First-principles data

At the r2SCAN+SOC level, the (110) chalcopyrite InGaAs2 surface (film 10.4 angstroms in thickness) (remark: doubtful: it includes the strain energy of another functional's geometry) shows an E_surf of 0.64 J/m².
At the HSE06+D3 level, a sheet of InSb3S6 [Cmc21] (2 layers) shows a computed direct gap E_g,dir of 2.125 eV.
According to LDA (VWN), TaNi3 [P63/mmc] has a N(E) within ~0.2 eV of E_F of 0.510 states/eV per atom.
According to LDA, a neutral Ni vacancy (next to 4 Si) in PtNi3Si5 [P3m1] (36-atom cell, from the pure elements) (remark: doubtful: it includes the strain energy of another functional's geometry) has a ΔE_f of 0.93 eV.